Computed values

[DFT-PBEsol] NaCl-type uranium antimonide, neutral U(Sb) center, 32-site supercell, μ_Sb at the Sb-rich limit: formation enthalpy = 0.4 eV
[SevenNet-0+D3(BJ) (machine-learned potential)] ordered HfS₀.₂₅Se₀.₇₅Te (No. 6), neutral Vac(Hf) center (site 1 of 4), relative to the pure elements, supercell of 24 atoms: formation enthalpy = 3.7 eV
[DFT-r2SCAN] silver aluminium selenide (No. 166), neutral Se(Al) center, relative to the pure elements, supercell of 28 atoms: formation enthalpy = 4.3 eV
[DFT-HSE06] Zn₆S₅Se (No. 21), neutral Znᵢ center, relative to the pure elements, supercell of 24 atoms: formation enthalpy = 3.6 eV